| formula | system | functional | remark | harmonic wavenumber [cm-1] |
|---|---|---|---|---|
| hydroxylated (101) face of α-cristobalite SiO₂ with 4.9 OH nm⁻² present as single silanols | band of the antisymmetric Mo-Cl stretch of Cl bonded to Mo (the lower in wavenumber of 2 such; one mode per cell) at the reacting site before the step O-MoCl4* + AlMe3 → O-MoMeCl3* + AlMe2Cl (earlier: MoCl5 binds at O-H and loses Cl as HCl), 1.6 nm² supercell | r2SCAN+rVV10 | such values missed their lab check in r2SCAN+rVV10; less sure, as it couples to atoms that were held | 376 |